First-principles data

With DFT (r2SCAN), we obtain for trigonal NaLi2AcP2 (sodium lithium actinium phosphide) in #164 (-4.5% biaxial strain in the (0001) plane) a lattice constant a of 4.208 Å, a lattice constant c of 7.443 Å, a density of 4.739 g/cm³, a mean distance to the nearest neighbour of 2.643 Å, a shortest distance from P to its first shell of neighbours of 2.516 Å and a longest distance from P to its first shell of neighbours of 3.118 Å.
Calculations on ErCu4Zn in F-43m with PET-OMat-S (machine-learned potential) yield a formation energy of -0.2 eV/atom.
Calculations on Ta2VSiC4 in P3m1 with DFT-PBEsol yield a bulk modulus of 213 GPa.
With hybrid DFT (HSE06), we obtain for tetragonal Cs2ZnGeTe4 in #121 (remark: without LO-TO splitting) a highest zone-center phonon frequency of 239 cm-1.